DFT results

Task: estimate the PET-MAD-S 1.6 (machine-learned potential) result for Li2RaGeTe2Se2 (Fmm2).
Answer: G$_{H}$ 10.59 GPa, modulus of elasticity (Hill average) 28.22 GPa, highest phonon frequency at q = 0 for the cell used in the calculation 320.0 cm⁻¹, enthalpy of mixing ΔH$_{mix}$ from the I$\bar{4}$2m end members Li$_{2}$RaGeSe$_{4}$ and Li$_{2}$RaGeTe$_{4}$ 15.23 meV atom⁻¹, Poisson's ratio (Voigt–Reuss–Hill average) 0.332 and polycrystalline longitudinal sound velocity 2.920 km s⁻¹

Q: What does r2SCAN give for a neutral Ru vacancy in La2RuZn3 (R-3m) (24-atom cell)?
A: The DOS within ~0.4 eV of E$_{F}$ is 0.721 states/eV per atom.

Task: estimate the PBEsol result for the (110) surface of Ti8ZnSb2 (C2/m) (7.8 Å film).
Answer: calculated band gap 0.0 eV

Q: What does PBEsol give for Cr substituting for Ir (site 1 of 2) in TaIr (Pmma) (1 in 12)?
A: The DOS within ~0.4 eV of E$_{F}$ is 0.812 states/eV per atom.

Task: estimate the SG4 result for a substitutional Au impurity at the Ge site (Au$_{Ge}$) in In$_{4}$GeS$_{3}$ (No. 59) (1 in 4).
Answer: DOS within ~0.4 eV of E$_{F}$ 0.196 states/eV per atom

Task: estimate the SCAN+rVV10 result for a neutral Si vacancy defect (Vac$_{Si}$) (14-fold site) in Ti$_{3}$TaGe$_{2}$Si$_{6}$ (No. 21) (24-atom cell).
Answer: DOS within ~0.4 eV of E$_{F}$ 0.422 states/eV per atom

Task: estimate the r2SCAN result for a neutral Zn vacancy in CaZnSi (P63/mmc) (54-atom cell, from the pure elements).
Answer: E$_{form}$ 1.5 eV

Q: What does r2SCAN give for the (311) W surface (No. 223) (3.6 Å film)?
A: The γ$_{surf}$ is 3.6 J/m2.
When W (bcc, Im-3m) is measured, the mean surface energy is 2.8 J/m².

Task: estimate the r²SCAN+SOC result for a neutral I-on-Bi antisite (I$_{Bi}$) in YbBi$_{2}$O$_{4}$I (No. 123) (32-atom cell).
Answer: DOS within ~0.4 eV of E$_{F}$ 1.352 states/eV per atom

Task: estimate the MS1 result for SrPd$_{4}$Ag (No. 216).
Answer: DOS within ~0.4 eV of E$_{F}$ 0.608 states/eV per atom

Task: estimate the PBEsol result for Sc$_{3}$Ir$_{2}$Ga$_{4}$ (No. 12).
Answer: compression modulus 126 GPa

Q: What does LDA give for a substitutional Sn impurity at the Ge site (Sn$_{Ge}$) in Cu$_{2}$GeS$_{3}$ (No. 44) (1 in 5) (remark: doubtful: it includes the strain energy of another functional's geometry)?
A: The substitution energy E$_{sub}$ is 0.0 eV.

Task: estimate the HSE06 result for Ni substituting for Co in Sc3Co2Pd (P4/mmm) (1 in 8).
Answer: DOS within ~0.4 eV of E$_{F}$ 0.332 states/eV per atom, spin polarisation near the Fermi level 42.24 %, total spin magnetic moment of the cell 4.013 μB and largest on-site spin moment 1.614 μB

Task: estimate the PBEsol result for Zn$_{3}$CdTa$_{2}$N$_{6}$ (No. 5).
Answer: V/N 12 Å³ per atom

Q: What does HSE06 give for the (100) In$_{3}$AsSSe$_{2}$ surface (No. 31) (6.2 Å film)?
A: The calculated min. direct gap is 1.995 eV.

Q: What does r2SCAN give for Sr2In (P31m)?
A: The DOS within ~0.4 eV of E$_{F}$ is 0.832 states/eV per atom.

Q: What does PBEsol give for Pt2GeBi (Pbcm)?
A: The Θ$_{D}$ (elastic) is 183.0 K.

Task: estimate the HSE06 result for K$_{2}$SrZn$_{2}$SeS$_{3}$ (No. 8).
Answer: crystallographic density D$_{x}$ 3.278 g/cc, mean distance to the closest neighbouring atom 2.627 Å, unit cell dimension a 15.98 Å, cell length b 4.079 Å, c-axis length 7.947 Å and β (conventional cell) 112.7 degrees

Q: What does r2SCAN give for a substitutional Mo impurity at the Ta site (Mo$_{Ta}$) in K$_{2}$TaNbO$_{6}$ (No. 8) (1 in 4)?
A: The unit cell dimension a is 5.651 Å, the cell length b is 5.647 Å, the c-axis length is 7.968 Å, the average of the 6 shortest interatomic distances from the doping site is 1.962 Å and the relative change in volume per atom is -1.068 %.

Task: estimate the HSE06 result for a substitutional Zn impurity at the P site (Zn$_{P}$) in a sheet of AgP$_{2}$VS$_{6}$ (1 in 4) (remark: not the ground state).
Answer: E$_{vac}$ − E$_{CBM}$ 5.7 eV

Task: estimate the MS1 result for the (010) Mg$_{3}$WO$_{6}$ surface (No. 14) (10.6 Å film).
Answer: E$_{vac}$ − E$_{CBM}$ 2.7 eV

Task: estimate the MACE-MPA-0 (machine-learned potential) result for PdPt$_{3}$Ni$_{4}$Ge$_{2}$Ti$_{2}$ (No. 107).
Answer: E$_{form}$ -0.4 eV per atom

Task: estimate the SevenNet-0 (machine-learned potential) result for a substitutional Ti impurity at the vanadium site (Ti$_{V}$) in HfVS$_{4}$ (No. 164) (1 in 6) (remark: doubtful: it includes the strain energy of another functional's geometry).
Answer: substitution energy E$_{sub}$ -1.7 eV

Q: What does HISS+SOC give for the (100) LaIr$_{2}$SnSb surface (No. 129) (8.8 Å film)?
A: The DOS within ~0.2 eV of E$_{F}$ is 0.367 states/eV per atom.

Task: estimate the HISS result for the (001) surface of V2MoO6 (P42/mnm) (8.2 Å film) (remark: doubtful: it includes the strain energy of another functional's geometry).
Answer: γ$_{surf}$ 1.2 J/m2

Q: What does MACE-MPA-0 (machine-learned potential) give for a substitutional Cl impurity at the S site (Cl$_{S}$) in AgCuHgGeS$_{4}$ (No. 82) (1 in 16)?
A: The substitution energy E$_{sub}$ is -0.3 eV.

Task: estimate the r2SCAN result for Ba4MnCuSi6 (Fmm2) (remark: not the ground state).
Answer: calculated band gap 0.0 eV

Task: estimate the TM result for a free-standing 2D crystal of monoclinic VPtSe3Te (Pm, no. 6) (thickness of 2 layers).
Answer: calculated band gap 0.0 eV

Task: estimate the HSE06 result for the (001) surface of CrAg8 (I4/mmm) (6.1 Å film).
Answer: magnetization M 0.5 μB/atom

Task: estimate the mBEEF result for Hf3B2 (P4/mbm).
Answer: calculated band gap 0.0 eV

Q: What does MACE-MPA-0 (machine-learned potential) give for a neutral Se interstitial in ZrTiSi2Se2 (P4mm) (48-atom cell, from the pure elements) (remark: doubtful: it relaxed to a cell whose proportions differ from the given one's by over 8%)?
A: The E$_{form}$ is 2.8 eV.

Q: What does HSE06 give for In$_{2}$AlGa$_{2}$P$_{3}$S$_{3}$ (No. 25)?
A: The calculated band gap is 2.3 eV.